Calculated properties

Task: estimate the DD-PBE0 result for fluorine incorporated in place of oxygen in an amorphous oxide of In, Ga and Zn in the atomic ratio 4:2:3 (Fermi level at the conduction band minimum, against ½F2 and ½O2) (remark: a learned potential made the glass; not checked against measurements; some of its traps are shallow in r2SCAN, and may ionise in a larger cell).
Answer: root-mean-square deviation of the formation energy from its site average, charge -1 0.48 eV

Q: What does DD-PBE0 give for the N_O defect in amorphous InGaZnO₄ with a low mass density of 5.53 g cm⁻³ (Fermi level at the conduction band minimum, against ½N2 and ½O2) (remark: a learned potential made the glass; not checked against measurements, and a related check on crystals missed)?
A: The root-mean-square deviation of the formation energy from its site average, charge +1 is 0.52 eV and the root-mean-square deviation of the formation energy from its site average, charge -1 is 0.19 eV.